Simulation summary

DFT-r2SCAN run on tetragonal Ga₂MgSiP₄ (I4̄2m, No. 121) finished: volumetric mass density = 3.19 g cm⁻³, E_hull (compound itself excluded from the hull) = 17 meV/atom, cohesive energy of the solid = 3.71 eV atom⁻¹
DFT-r2SCAN run on cubic AuCu₃H (Pm3̄m, No. 221) finished: volumetric mass density = 11.80 g cm⁻³, E_hull (compound itself excluded from the hull) = 81 meV/atom, total DOS at the Fermi energy = 0.23 per eV per atom
DFT-r2SCAN run on rhombohedral GaAuO₂ (R3̄m, No. 166) finished: volumetric mass density = 10.31 g cm⁻³, E_hull (compound itself excluded from the hull) = 3 meV/atom, cohesive energy of the solid = 4.32 eV atom⁻¹
DFT-r2SCAN run on cubic Ni₄SrP₁₂ (Im3̄, No. 204) finished: volumetric mass density = 4.64 g cm⁻³, E_hull (compound itself excluded from the hull) = 86 meV/atom, cohesive energy of the solid = 4.00 eV atom⁻¹, total DOS at the Fermi energy = 0.36 per eV per atom
optB86b-vdW run on tetragonal ThLiSb₂ (P4/nmm, No. 129) finished: volumetric mass density = 7.88 g cm⁻³, E_hull (compound itself excluded from the hull) = 19 meV/atom, total DOS at the Fermi energy = 0.32 per eV per atom
rev-vdW-DF2 run on rhombohedral Ag₂PdLi₂ (R3̄m, No. 166) finished: volumetric mass density = 7.25 g cm⁻³, total DOS at the Fermi energy = 0.28 per eV per atom
r2SCAN+rVV10 run on Sn3W4S11 (P-3) finished: volumetric mass density = 6.04 g cm⁻³, E_hull (compound itself excluded from the hull) = 57 meV/atom, cohesive energy of the solid = 5.05 eV atom⁻¹
r2SCAN+rVV10 run on rhombohedral HfP₂S₆ (R3, No. 146) finished: volumetric mass density = 3.43 g cm⁻³, E_hull (compound itself excluded from the hull) = -23 meV/atom, cohesive energy of the solid = 4.37 eV atom⁻¹